First-principles data

Ni₃TaSe₄ (P4̄3m) | r²SCAN | ε_1 at 633 nm: 5.4 | optical dielectric constant (imaginary part, 633 nm): 2.5
Mg2AgAu4In (R-3m) | r²SCAN | bulk modulus B: 104 GPa